Computed values

Within AM05, InAlSb2 [Cm] (remark: doubtful: it relaxed to a cell whose proportions differ from the given one's by over 8%) is found to have a computed band gap Eg of 0.00 eV. ZnTe [P6_3mc, #186] was studied in HSE06@PBE, where its computed band gap Eg equals 2.11 eV. In the lab, ZnTe (cubic, F-43m) shows a band gap of 2.26 eV (300 K).